Computed values

Boltzmann equation in the hybrid HSE06 predicts that CaMg2(PO4)2 (P-3) has a coherence fraction κC/κL at 300 K (HSE06, BTE) of 11.41 %, a max-to-min anisotropy ratio of the phonon thermal conductivity at 300 K from HSE06 BTE calculations of 1.14, a smallest principal value of the HSE06 BTE lattice thermal conductivity tensor at 300 K of 2.96 W/m·K, a HSE06 mean relative line width of the phonon modes at 300 K from the Peierls-Boltzmann equation of 2.57 % and a Tr(κph)/3 at 300 K at the HSE06 level of 3.2 W/m·K.
Boltzmann equation in the hybrid HSE06 gives Sr5Ti2N6 (C2/c) a coherence fraction κC/κL at 300 K (HSE06, BTE) of 24.55 %, a max-to-min anisotropy ratio of the phonon thermal conductivity at 300 K from HSE06 BTE calculations of 1.32, a smallest principal value of the HSE06 BTE lattice thermal conductivity tensor at 300 K of 1.47 W/m·K, a HSE06 mean relative line width of the phonon modes at 300 K from the Peierls-Boltzmann equation of 2.99 % and a Tr(κph)/3 at 300 K at the HSE06 level of 1.7 W/m·K.
Boltzmann equation in the hybrid HSE06 gives ordered MgSe0.5S0.5 (R-3m, #166) a coherence fraction κC/κL at 300 K (HSE06, BTE) of 4.20 %, a max-to-min anisotropy ratio of the phonon thermal conductivity at 300 K from HSE06 BTE calculations of 1.01, a smallest principal value of the lattice thermal conductivity tensor at 300 K (HSE06) of 5.00 W/m·K, a HSE06 mean relative line width of the phonon modes at 300 K from the Peierls-Boltzmann equation of 2.45 % and a direction-averaged lattice thermal conductivity κ_lat at 300 K from the HSE06 phonon BTE of 5.05 W/m·K.
Boltzmann equation in the hybrid HSE06 predicts that LuCuO3 (Pnma) has a coherence fraction κC/κL at 300 K (HSE06, BTE) of 4.71 %, a lattice thermal conductivity anisotropy κ_max/κ_min at 300 K (HSE06) of 2.4, a smallest principal value of the lattice thermal conductivity tensor at 300 K (HSE06) of 4.02 W/m·K, a mean relative phonon linewidth at 300 K (HSE06) of 1.6 % and a direction-averaged lattice thermal conductivity κ_lat at 300 K from the HSE06 phonon BTE of 6.40 W/m·K.
Boltzmann equation in the hybrid HSE06 gives Ga2GeO5 (P-1, #2) a coherence fraction κC/κL at 300 K (HSE06, BTE) of 7.49 %, a lattice thermal conductivity anisotropy κ_max/κ_min at 300 K (HSE06) of 1.4, a smallest principal value of the lattice thermal conductivity tensor at 300 K (HSE06) of 7.24 W/m·K, a mean relative phonon linewidth at 300 K (HSE06) of 1.8 % and a direction-averaged lattice thermal conductivity κ_lat at 300 K from the HSE06 phonon BTE of 8.65 W/m·K.
Boltzmann equation in the hybrid HSE06 gives HfSnO4 (Pmmm, #47) a coherence fraction κC/κL at 300 K (HSE06, BTE) of 1.29 %, a max-to-min anisotropy ratio of the phonon thermal conductivity at 300 K from HSE06 BTE calculations of 1.85, a smallest principal value of the lattice thermal conductivity tensor at 300 K (HSE06) of 21.2 W/m·K, a HSE06 mean relative line width of the phonon modes at 300 K from the Peierls-Boltzmann equation of 1.06 % and a direction-averaged lattice thermal conductivity κ_lat at 300 K from the HSE06 phonon BTE of 28.18 W/m·K.
Boltzmann equation in the hybrid HSE06 gives NiSiO3 (C2/c) a coherence fraction κC/κL at 300 K (HSE06, BTE) of 10.33 % and a HSE06 mean relative line width of the phonon modes at 300 K from the Peierls-Boltzmann equation of 1.97 %.
Boltzmann equation in the hybrid HSE06 predicts that VO (Cmcm, #63) has a coherence fraction κC/κL at 300 K (HSE06, BTE) of 1.00 % and a HSE06 mean relative line width of the phonon modes at 300 K from the Peierls-Boltzmann equation of 0.70 %.
Boltzmann equation in the hybrid HSE06 gives Cu3Nb2O8 (P-1) a coherence fraction κC/κL at 300 K (HSE06, BTE) of 7.23 % and a HSE06 mean relative line width of the phonon modes at 300 K from the Peierls-Boltzmann equation of 2.38 %.
Boltzmann equation in the hybrid HSE06 predicts that Lu2MoO6 (P321, #150) has a coherence fraction κC/κL at 300 K (HSE06, BTE) of 30.00 %, a max-to-min anisotropy ratio of the phonon thermal conductivity at 300 K from HSE06 BTE calculations of 1.50, a smallest principal value of the HSE06 BTE lattice thermal conductivity tensor at 300 K of 1.34 W/m·K, a mean relative phonon linewidth at 300 K (HSE06) of 3.3 % and a Tr(κph)/3 at 300 K at the HSE06 level of 1.57 W/m·K.
Boltzmann equation in the hybrid HSE06 gives beta′-MoO3 (P21/c, #14) a coherence fraction κC/κL at 300 K (HSE06, BTE) of 21.80 %, a max-to-min anisotropy ratio of the phonon thermal conductivity at 300 K from HSE06 BTE calculations of 2.44, a smallest principal value of the HSE06 BTE lattice thermal conductivity tensor at 300 K of 3.08 W/m·K, a HSE06 mean relative line width of the phonon modes at 300 K from the Peierls-Boltzmann equation of 3.57 % and a Tr(κph)/3 at 300 K at the HSE06 level of 4.7 W/m·K.
Boltzmann equation in the hybrid HSE06 gives Zn2BeO3 (Imm2, #44) a coherence fraction κC/κL at 300 K (HSE06, BTE) of 1.48 %, a max-to-min anisotropy ratio of the phonon thermal conductivity at 300 K from HSE06 BTE calculations of 1.15, a smallest principal value of the HSE06 BTE lattice thermal conductivity tensor at 300 K of 20.31 W/m·K, a HSE06 mean relative line width of the phonon modes at 300 K from the Peierls-Boltzmann equation of 1.18 %, a direction-averaged lattice thermal conductivity κ_lat at 300 K from the HSE06 phonon BTE of 22.26 W/m·K and a HSE06 mean lattice thermal conductivity κ_lat at 300 K including boundary scattering in 20 nm grains of 6.8 W/m·K.